## CuFeI₄ (I-4, No. 82)
PBEsol results
remark: not the ground state
net moment: 0.81 μB per atom

## ordered BaS₀.₅Se₀.₅ (R3m, No. 160)
LC-ωPBE results
calculated smallest direct gap: 8.094 eV

## Pd4PtAg4 (I4/mmm), -2% uniaxial strain along [001]
PET-OMat-S (machine-learned potential) results
volume: 16.3 Å³ per atom

## Ca₂CdTe₂S (Immm, No. 71), on the lattice of Ca2MgTe2S
r2SCAN results
remark: without LO-TO splitting
top optical phonon: 247 cm⁻¹

## HfRu2Cd (P4/mmm)
PET-OMat-S (machine-learned potential) results
elastic constant C44: 100.9 GPa
Poisson's ratio (Hill average): 0.307
longitudinal speed of sound in a polycrystal: 4.758 km/s
transverse speed of sound in a polycrystal: 2.512 km/s
elastic Debye temperature: 327.4 K

## RbGeH₂ (C2, No. 5)
PBEsol results
calculated band gap: 1.97 eV

## LaMn₂Ga₂ (I4/mmm, No. 139)
r2SCAN+rVV10 results
remark: not the ground state
density of states within about 0.2 eV of the Fermi level: 0.587 states/eV per atom
spin polarisation near the Fermi level: 17.41 %
largest spin moment on one atom: 3.981 μB

## AuRh (P-6m2, No. 187), on the lattice of IrRh
PBEsol results
resistivity times mean free path, ρλ (mean over directions): 5.194 10⁻¹⁶ Ω m²
resistivity times mean free path, ρλ (in the basal plane): 6.061 10⁻¹⁶ Ω m²
resistivity times mean free path, ρλ (along c): 4.039 10⁻¹⁶ Ω m²

## RuCu₇ (Fm-3m, No. 225)
HSE03+SOC results
calculated band gap: 0.00 eV

## ordered Mg₀.₄Cd₀.₂Zn₀.₄Se (I-4m2, No. 119)
HISS results
elastic constant C13: 48.60 GPa
elastic constant C33: 77.57 GPa
elastic constant C44: 29.36 GPa
Poisson's ratio (Hill average): 0.331
longitudinal speed of sound in a polycrystal: 4.383 km/s
transverse speed of sound in a polycrystal: 2.204 km/s

## Sr₂CuInO₃S (P4/nmm, No. 129)
HSE06 results
lowest optical phonon at the zone centre (negative if imaginary): -50.77 cm⁻¹

## MgAl₂GeN₄ (I-42m, No. 121)
vdW-DF-cx results
shear modulus (Hill average): 92.61 GPa
Young's modulus (Hill average): 234.4 GPa
elastic constant C11: 246.3 GPa
elastic constant C12: 118.6 GPa
elastic constant C13: 139.6 GPa

## ordered PbS₀.₂Se₀.₈ (R3m, No. 160)
PBEsol results
energy of formation: -0.32 eV per atom

## LiIn₂NbO₆ (R3, No. 146)
mTASK results
hole mass (harmonic mean over directions): 2.409 m_e

## In₅AlSb₆ (R3, No. 146)
PBEsol results
bulk modulus: 44 GPa

## Zr3C2 (P-3m1), +1.5% biaxial strain in the (11-20) plane
rev-vdW-DF2 results
volume: 15.8 Å³ per atom